First-principles data

## gas-phase dissociative ionization e⁻ + GaCl2(NMe3) → GaCl2⁺ + NMe3 + 2 e⁻
ωB97M-V//ωB97X-D3(BJ) results
remark: not checked against measurements
thermochemical threshold Eth(0 K): 9.33 eV

## CH3CH2CH3(ads) → CH3CH2CH2(ads) + H(ads) on ε-TaN(10-11) (N termination)
optB88-vdW//rev-vdW-DF2 results
remark: the same calculation in rev-vdW-DF2 missed its lab check
reaction barrier measured from the adsorbed reactant: 0.45 eV
apparent activation energy relative to the gas-phase reactant: -0.30 eV